orthorhombic Co2Si, neutral point defect V_Co, 4c site (0.17, 0.25, 0.56), under Co-rich conditions by r²SCAN => formation energy E_f 1.16 eV
BaCu2O2 (space group I41/amd), interstitial O by r²SCAN with HSE06 band edges (remark: further charges may be stable) => unpaired electron count at charge 0 0.00, unpaired electron count at charge -1 1, unpaired electron count at charge -2 0.00
Cr3 Cu2 Ge1 S8 (space group R-3m), (0001) face, terminated by Ge over Cu by r²SCAN => work function 5.00 eV
Al4SiO8 (space group C2/m), Al on Si's site, in the growth that favours it most by r²SCAN with HSE06 band edges (remark: further charges may be stable) => defect formation enthalpy with the Fermi energy at midgap -1.18 eV
Ba2 F2 O2 Zn1 (space group I4/mmm), (110) face, terminated by a half layer of O over Ba2ZnF2, from the bulk band edges by r²SCAN => CBM depth below vacuum 1.92 eV
Li8Nb2O9 (space group P-1), interstitial Li by r²SCAN with HSE06 band edges (remark: further charges may be stable) => zero-phonon energy for hole capture at a centre of charge 0 4.25 eV, relaxation energy E_rel (hole capture, initial charge 0) 0.92 eV, average phonon energy ⟨ħω⟩ for hole trapping at a defect of charge 0 89 meV, lower bound on the Huang–Rhys factor S for hole capture in charge state 0 10.3, classical nonradiative hole-trapping barrier (defect charge 0 before capture) 3.04 eV, peak emission energy Eem for hole capture at charge 0 (if radiative) 3.34 eV
diamond (C), point defect Sn_C by DD-RSH-CAM => ZPL (e⁻ capture at q = +1) 5.14 eV, relaxation energy for electron capture in charge state +1 0.18 eV, average phonon energy ⟨ħω⟩ for electron trapping at a defect of charge +1 149 meV, S (Huang–Rhys, lower bound) for e⁻ capture at q = +1 1.2, classical nonradiative multiphonon (NMP) barrier for electron capture in charge state +1 35.14 eV, luminescence band maximum for radiative capture of an electron by the defect with charge +1 4.96 eV
3R-CaSi2, interchange of one Ca atom and one Si atom, charge: 0 by r²SCAN (remark: ends as another defect, in which an exchanged atom lies far from the site that it was given) => swap energy ΔE_swap for two nearby atoms 4.35 eV
BaCuSF (space group P4/nmm), interstitial H by r²SCAN with HSE06 band edges (remark: further charges may be stable) => ZPL (e⁻ capture at q = 0) 1.42 eV, relaxation energy for electron capture in charge state 0 0.68 eV, luminescence band maximum for radiative capture of an electron by the defect with charge 0 0.74 eV, free-to-bound emission linewidth at 300 K (electron capture in charge state 0) 0.54 eV
trirutile CoSb2O6, (001) face, terminated by SbO2 over SbO2, from the bulk band edges by HSE06 => ionization potential (IP) 6.30 eV
spodumene (LiAlSi2O6), point defect V_Li by r²SCAN with HSE06 band edges (remark: further charges may be stable) => unpaired electron count at charge 0 1, unpaired electron count at charge -1 0.00
ErNi4B (space group P6/mmm), (10-10) surface, ending in Er2Ni2 over NiB and, on the other side, ending in NiB over 4 Ni by r²SCAN => averaged surface energy E_surf 2.23 J/m2, tensile surface stress averaged over both faces and all in-plane directions 1.5 N/m
V5As3 (space group I4/mcm), (110) surface, ending in half a plane of As over 2 V by r²SCAN => shift of the outer As atoms toward the vacuum, relative to the slab midplane -0.10 Å
Ir1 Se1 Si1 (space group P21/c), (010) face, terminated by Si over Se, from the bulk band edges by HSE06 => CBM depth below vacuum 4.43 eV
Ca3Pd2 (space group R-3), (10-10) surface, ending in Ca2Pd over Pd by r²SCAN => E_surf 0.74 J/m2
Al1 O4 V1 (space group P-1), (001) face, terminated by 3 O over Al by r²SCAN => E_surf 0.73 J/m2
Br2 Cu2 O4 Sr3 (space group I4/mmm) by HSE06 => calculated Eg (monolayer) 2.46 eV
rhombohedral GdOF, (0001) face, terminated by F over Gd by r²SCAN => sphere-integrated magnetic moment of the topmost gadolinium atoms 6.86 Bohr magnetons
B6 O13 Zn4 (space group I-43m), neutral point defect V_B, under boron-rich conditions by r²SCAN => formation energy E_f 11.18 eV
alpha-SnO, Ga_Sn-V_Sn by HSE06 => M_tot (q = -1) 0 Bohr magnetons
Ca2Pt3O8 (space group R-3m), (0001) surface, ending in Ca over 3 O, from the bulk band edges by HSE06 => CBM depth below vacuum 1.16 eV
zinc-blende CdTe (space group F-43m), Ga on Cd's site next to a vacancy of Te by r²SCAN => metastable E(3+/2+) - E_VBM 0.26 eV, metastable E(2+/1+) - E_VBM 0.12 eV, metastable E(0/1-) - E_VBM 0.75 eV
monoclinic HfO2 (space group P21/c), N on O's site next to a vacancy of O by HSE06 (remark: N_O–v_O(+6) may not be converged) => Eb for N_O[4+] + V_O[2+] -> (N_O–V_O)[6+] (> 0 is attractive) -0.93 eV
Be1 Te2 Zn1 (space group Pmn21), point defect V_Te, at (0, 0.86, 0.23), Wyckoff 2a by r²SCAN+rVV10 with HSE06 band edges (remark: further charges may be stable) => zero-phonon energy for hole capture at a centre of charge -2 1.50 eV, relaxation energy E_rel (hole capture, initial charge -2) 0.42 eV, average phonon energy ⟨ħω⟩ for hole trapping at a defect of charge -2 23 meV, classical nonradiative hole-trapping barrier (defect charge -2 before capture) 0.69 eV, peak emission energy Eem for hole capture at charge -2 (if radiative) 1.08 eV, full width at half maximum of the emission band at 300 K for hole capture at charge -2 0.36 eV